Computed values

| Crystal | Symmetry | System | Method | Remark | Theoretical energy band gap [eV] | experiment |
|---|---|---|---|---|---|---|
| CdI2 | P-3m1 | sheet, 3 layers | HSE03 | - | 3.1 | bulk CdI2 (phase not stated): band gap = 3.1 eV (bulk) |
| Hg2Zn3SeTe4 | Cm | - | HSE06 | - | 0.5 | - |
| MnZn2N3(100) surface | Cmc21 | 9.4-Å-thick slab | HSE03 | not the ground state | 0.9 | - |
| ruthenium monoboride | - | film, in (10-10) orientation,, ~12 Å thick, outermost B replaced by Ga | PBEsol | - | 0.0 | - |
| Hf3Pt2NiAl3 | P-62m | - | LDA | - | 0.0 | - |
| HRhS2 | Pmn21 | - | rVV10 | - | 0.3 | - |
| cobalt(II) tellurite | Pnma | - | HISS | not the ground state | 4.6 | - |
| Au2N4TeSe | P1 | - | r2SCAN+D3(BJ) | - | 1.2 | - |
| Cu2Ge3O8 | C2/m | - | HLE16 | not the ground state | 0.0 | - |
| CrRu3(001) surface | Pmmn | 9.2-Å-thick slab | r2SCAN | - | 0.0 | - |
| Cs2NaTiBr6(110) surface | Fm-3m | 15.4-Å-thick slab | PBEsol | - | 0.0 | - |
| BaMg2S3(010) surface | Immm | 7.7-Å-thick slab | PBEsol | - | 1.4 | - |
| MgSc3Ir2 | - | film, in (110) orientation,, thickness ≈ 9 Å, indices referred to the ordered cell, Pt substituted for the outermost Ir | r2SCAN | - | 0.0 | - |
| Hf3WC4 | C2/m | (010) surface, 8.0 Å film | r2SCAN | - | 0.0 | - |
| Pt3Bi4Te2(10-10) surface | P31m | 6.1-Å-thick slab | HSE06 | - | 0.0 | - |
| Sr2ZnPAs(100) surface | P21/m | 14.1-Å-thick slab | r2SCAN | - | 0.8 | - |